gamma-Mg2GeO4 (pressurized to 3 GPa) was studied in HSE06@PBE, where its theoretical minimum direct energy gap equals 5.270 eV. Measurements on Mg2GeO4 (spinel, Fd-3m) find an optical gap of 5.1 eV (film, spectroscopic ellipsometry).
rock-salt ZrN (uniaxial strain ∥ [001]: -1.2%) was studied in DFT (LDA), where its density of states within about 0.2 eV of the Fermi energy equals 0.311 states/eV per atom, its ⟨vF⟩ equals 10.67 10⁵ m/s, its strain energy per atom equals 3.283 meV/atom and its tension-positive uniaxial stress equals -7.706 GPa.
Within MACE-MPA-0 (machine-learned potential), CsGdO2 in P63/mmc (remark: without LO-TO splitting) is found to have a highest phonon wavenumber at q = 0 (without LO–TO splitting) of 426 cm⁻¹.
Zr3RhZn3Ge2 in P-62m was studied in DFT-PBEsol, where its softest optical mode frequency at q = 0 (negative if unstable) equals 116.2 cm⁻¹, its phonon contribution to the basal-plane electrical resistivity at room temperature equals 38.25 μΩ-cm, its phonon contribution to the c-axis resistivity at room temperature equals 33.34 μΩ-cm, its EPC constant λ equals 0.271 and its electronic mean free path ℓ at room temperature equals 7.359 nm.
Within DFT-HSE06, Rh3In4 in R-3m is found to have a theoretical energy band gap of 0.0 eV.
Within DFT (LDA), InAlSb2 in C222 (in the InGaSb2 lattice) is found to have a density of states within about 0.2 eV of the Fermi energy of 0.381 states/eV per atom and a ⟨vF⟩ of 9.955 10⁵ m/s.
InB3N4 in Cm was studied in DFT-PBEsol, where its arithmetic mean of the Voigt and Reuss shear moduli equals 121.0 GPa, its E_VRH equals 306.9 GPa, its Voigt-Reuss-Hill Poisson ratio ν_VRH equals 0.269, its polycrystalline P-wave velocity equals 8.822 km/s and its aggregate shear-wave velocity VS equals 4.963 km/s.
Within DFT (LDA), Li2CuAsS4 in I-42m is found to have a theoretical energy band gap of 0.7 eV.
NaCuC2 in P4/mmm was studied in SG4, where its softest optical mode frequency at q = 0 (negative if unstable) equals 88.00 cm⁻¹.
Ga3AlP2Sb2 in P3m1 (uniaxial strain ∥ [11-20]: +1%) was studied in optPBE-vdW, where its density of states within about 0.2 eV of the Fermi energy equals 0.055 states/eV per atom, its strain energy per atom equals 0.625 meV/atom and its tension-positive uniaxial stress equals 0.817 GPa.
YScSbAsO8 in I-4m2 was studied in HISS, where its elastic constant C33 equals 307.9 GPa, its elastic constant C44 equals 69.40 GPa, its max. Γ phonon freq. (computed cell) equals 959.2 cm⁻¹, its ΔH_mix relative to YScAs2O8 (I-4m2) and YScSb2O8 (I-4m2) equals -12.63 meV/atom, its Voigt-Reuss-Hill Poisson ratio ν_VRH equals 0.320 and its polycrystalline P-wave velocity equals 7.037 km/s.
Sc4TiVPt6 in C2/m was studied in DFT-PBEsol, where its softest optical mode frequency at q = 0 (negative if unstable) equals -31.06 cm⁻¹.